Computed values

r2SCAN+rVV10 run on monoclinic AsGeLa4S2 (P2/m, no. 10) finished: volume = 27.8 Å³ per atom